r2SCAN gives BeB9O16H3 (101) [P1] a specific surface energy of 0.62 J m⁻².
r2SCAN+rVV10 gives SbC2N2F5 (021) [Cmcm] a specific surface energy of 0.16 J m⁻².
PBEsol gives the (101) surface of Zr8CoPd6Au2Pb8 [P-42m] a specific surface energy of 1.41 J m⁻².
r2SCAN predicts that Pt35Pd4Mg (100) [I4/m] has a specific surface energy of 2.06 J m⁻².
r2SCAN+rVV10 gives Mo3InS3 (21-30) [P6_3/m] a specific surface energy of 0.33 J m⁻².
r2SCAN+rVV10 gives CdSrCs2I6 (100) [P2_1/c] a specific surface energy of 0.20 J m⁻².
r2SCAN gives the (103) surface of BaMn2SbP [I4mm] a specific surface energy of 0.59 J m⁻².
r2SCAN gives the (311) surface of ErCrCoSi2 [Cmme] a specific surface energy of 1.63 J m⁻².
r2SCAN gives the (100) surface of chromium monosulfide (CrS) [P6_3/mmc] a specific surface energy of 0.63 J m⁻².
r2SCAN gives Al2Sr2SiO7 (11-1) [P2_1] a specific surface energy of 1.35 J m⁻².
r2SCAN+rVV10 predicts that CaCs2Te2 (110) [Ibam] has a specific surface energy of 0.25 J m⁻².
r2SCAN+rVV10 predicts that Cr2CuS3Br (01-15) [R-3m] (remark: may be polar) has a specific surface energy of 0.93 J m⁻².
r2SCAN gives Fe7B3 (0001) [P6_3mc] a specific surface energy of 2.59 J m⁻².
r2SCAN predicts that RuMnCa2O6 (11-1) [P2_1/c] has a specific surface energy of 1.45 J m⁻².
r2SCAN+D4 gives TaLaN2S (201) [P4mm] (remark: may be polar) a specific surface energy of 1.31 J m⁻².
r2SCAN gives BaNa6I8 (311) [Fm-3m] (remark: perhaps lowered by a distortion) a specific surface energy of 0.20 J m⁻².